Calculated properties

Calculations on La1 N1 P1 Ru2 in Cmcm, No. 63 with r2SCAN meta-GGA yield an intensity reflection coefficient at 450 nm of 47 %, an intensity reflection coefficient at 550 nm of 53 %, an intensity reflection coefficient at 633 nm of 56 % and an intensity reflection coefficient at 650 nm of 55 %. With r2SCAN meta-GGA, we obtain for C6H12BO4N2Br in P1 a non-SOC r2SCAN band gap of 4.47 eV. With r²SCAN+rVV10, we obtain for P1 Te3 Zr3 in P2<sub>1</sub>/m, No. 11 a C46 of 1.8 GPa. With r²SCAN+rVV10, we obtain for As8 Se9 in R-3m, No. 166 an intensity reflection coefficient at 450 nm of 68 %, an intensity reflection coefficient at 550 nm of 63 %, an intensity reflection coefficient at 633 nm of 60 % and an intensity reflection coefficient at 650 nm of 59 %. Calculations on SrMg<sub>2</sub>Au<sub>2</sub>Zn<sub>2</sub> intermetallic in R-3m, No. 166 with r2SCAN meta-GGA yield an absorptive part of the interband relative permittivity at 0.5 eV of 58, an absorptive part of the interband relative permittivity at 0.75 eV of 29, an absorptive part of the interband relative permittivity at 1 eV of 23, an absorptive part of the interband relative permittivity at 1.25 eV of 25, an absorptive part of the interband relative permittivity at 1.5 eV of 12 and an absorptive part of the interband relative permittivity at 2 eV of 6.6. Calculations on Sc<sub>5</sub>Ru<sub>4</sub>Al intermetallic in P4/mmm, No. 123 with r2SCAN meta-GGA yield a bulk modulus B of 129 GPa. Calculations on RbCmTe<sub>4</sub> in P4/nbm, No. 125 with r²SCAN+rVV10 yield an electron DOS mass m<sub>de</sub> of 1.6 m₀, a conduction-band effective DOS at 300 K of 5.2e+19 cm⁻³, an energy separation to the next conduction band of the same spin of 0.00 eV, a hole effective mass of 0.55 m₀, a DOS effective mass m*<sub>DOS</sub> (holes) of 1.2 m₀ and an effective valence band density of states (300 K) of 3.3e+19 cm⁻³. Calculations on Bi1 Br6 H1 Rb2 in Cm, No. 8 with r²SCAN + SOC yield a valence-band spin splitting of 20 meV, a SOC-induced conduction-band spin splitting of 59 meV and a spin-splitting coefficient α<sub>CB</sub> of 0.42 eV Å. Calculations on C<sub>9</sub>H<sub>10</sub>ClF<sub>2</sub>NPd in P-1, No. 2 with r²SCAN+rVV10 yield an electron DOS mass m<sub>de</sub> of 11 m₀, a conduction-band effective DOS at 300 K of 9.4e+20 cm⁻³, an energy separation between the two lowest conduction bands of 0.00 eV, a hole effective mass of 20 m₀, a DOS effective mass m*<sub>DOS</sub> (holes) of 15 m₀ and an effective valence band density of states (300 K) of 1.4e+21 cm⁻³. Calculations on SrCu(HF2)F4 in P-1 with HSE06 hybrid DFT yield a calculated direct gap E<sub>g</sub>^dir of 4.00 eV and a bandgap calculated with spin–orbit coupling (SOC) of 3.91 eV. With r2SCAN meta-GGA, we obtain for iridium silicide (Ir<sub>3</sub>Si) in I4/mcm, No. 140 an Ir 5d electron count per atom (filled states) of 7.9, an occupied Ir 5d band center relative to the Fermi level of -3.63 eV, a Si 3p electron count per atom (filled states) of 2.7 and an occupied Si 3p band center relative to the Fermi level of -5.55 eV. With r2SCAN meta-GGA, we obtain for Au5As in Amm2 a Re ε<sub>r</sub> at 633 nm wavelength of -18 and an imaginary part of the dielectric function at 633 nm of 20.